{"compound": "orthorhombic Al3Ni2Ru(100)", "space_group": "Cmmm", "system": "8.1 Å slab", "method": "PET-OMat-S (machine-learned potential)", "surface energy per unit area [J/m^2]": 1.83}
{"compound": "AlF3", "space_group": "Pm-3m", "system": "neutral F vacancy, 32-atom cell", "method": "BLYP+D3(BJ)", "net spin magnetisation per cell [μB]": 1, "largest atomic spin magnetic moment [μB]": 0.306}
{"compound": "rhombohedral Ge13Si", "space_group": "R3m", "system": "neutral germanium vacancy (site 10 of 13), 42-atom host supercell, Ge-rich regime", "method": "DFT-PBEsol", "remark": "doubtful", "ΔE_f [eV]": 2.13}
{"compound": "cubic ordered Zn0.25Cd0.75S", "space_group": "P-43m", "method": "B3LYP", "calculated bandgap [eV]": 2.79}